compound & system & method & remark & result \\
\hline
glassy Ga2O3 & O atom (bonded to 3 Ga; 3.36 Å from the defect) at interstitial H (charge -1; as a hydroxyl; nearest metals Ga at 2.3 Å, Ga at 2.5 Å, Ga at 2.6 Å, Ga at 2.9 Å and Ga at 3.2 Å) & LAK on r²SCAN geometries & such values missed their lab check; a learned potential made the glass; metals trap two of the electrons, and in HSE06 such forms are almost never as stable as charge +1; includes a lasting rearrangement of the glass & ¹⁷O QCC (C_Q) 5.49 MHz \\
Cl⁺ fragment ion production via e⁻ + CFCl → CF + Cl⁺ + 2e⁻ in the gas phase & - & B2GP-PLYP-D3(BJ)//ωB97X-D3(BJ) & this method's mean absolute error is over its lab check's limit & thermochemical threshold at 0 K 16.17 eV \\